Simulation summary

We ran hybrid DFT (HSE06) on Mg3ZnPb2S4Se2 [P1, triclinic] (constrained to the Mg3ZnCd2S4Se2 lattice) and found that its calculated band gap is 2.66 eV. We ran revPBE0 on neon (Ne) [Im-3m, cubic] ((001) biaxial strain, ε_∥ = +3%, ε_⊥ = 0) and found that its calculated band gap is 15.65 eV. In the lab, unstrained Ne (solid, Fm-3m) shows a band gap of 21.58 eV. We ran PET-OMat-S (machine-learned potential) on NbFeIrNi [Pmmm, orthorhombic] ((001) biaxial strain, ε_∥ = -4.5%, ε_⊥ = 0) and found that its energy relative to the unstrained cell is 78.03 meV/atom and its mean in-plane stress, positive in tension is -25.14 GPa. We ran SCAN on Li4Sc3InTe8 [C2/m] and found that its calculated smallest direct gap is 0.198 eV. We ran hybrid DFT (HSE06) on La2NiZnO6 [C2/m, monoclinic] and found that its calculated band gap is 2.10 eV. When InGaS3 [P6_1, hexagonal] (at 1.5 GPa) is calculated with PET-OMAD-S (machine-learned potential), the volume is 22.2 Å³ per atom. When Al6VCrMn8 [I4/mmm, tetragonal] is calculated with PET-OMat-S (machine-learned potential) (remark: without LO-TO splitting), the highest zone-center phonon is 367 cm⁻¹. When Ta2W4Mo [R-3m, rhombohedral] (-2.4% [0001] uniaxial strain) is calculated with EAM (force field), the energy relative to the unstrained cell is 10.40 meV/atom and the uniaxial stress, positive in tension is -8.751 GPa. When Mg2STe [P-4m2, tetragonal] is calculated with SevenNet-l3i5 (machine-learned potential), the volume is 28.3 Å³ per atom. When La4Al3Ga [C2/m, monoclinic] is calculated with OFR2 (remark: doubtful: it includes the strain energy of another functional's geometry), the formation energy is -0.49 eV per atom. When Ti4CoCu [P4/mmm, tetragonal] (under biaxial strain of -1% in the (110) plane) is calculated with SCAN+rVV10, the density of states within about 0.2 eV of the Fermi level is 0.574 states/eV per atom, the spin polarisation near the Fermi level is -1.78 % and the largest spin moment on one atom is 1.122 μB. We ran PET-OMat-S (machine-learned potential) on VSn4 [I-42m, tetragonal] (-1% [100] uniaxial strain) and found that its energy relative to the unstrained cell is -0.045 meV/atom and its uniaxial stress, positive in tension is -0.425 GPa. We ran DFT (r2SCAN) on Ca3C [Cmme] and found that its density is 1.906 g/cm³, its mean distance to the nearest neighbour is 2.731 Å, its lattice constant a is 6.386 Å, its lattice constant b is 20.06 Å, its lattice constant c is 3.599 Å and its mean distance from the Ca site to its first shell of neighbours is 3.416 Å. We ran HSE06+D3(BJ) on NbReSe4 [Pm, monoclinic] and found that its calculated smallest direct gap is 1.677 eV and its hole mass (harmonic mean over directions) is 0.898 m_e. When CoNiAl [P3m1, trigonal] is calculated with hybrid DFT (HSE06) (remark: doubtful: the cell isn't fully relaxed), the volume is 12.9 Å³ per atom. When Cs2PbZn2S4 [C2/m, monoclinic] (under biaxial strain of -0.8% in the (001) plane) is calculated with DFT (PBEsol), the calculated band gap is 1.55 eV.